Computed values

When NbS2Cl2 (C2/m) is calculated with WC, the calculated smallest direct gap is 1.335 eV.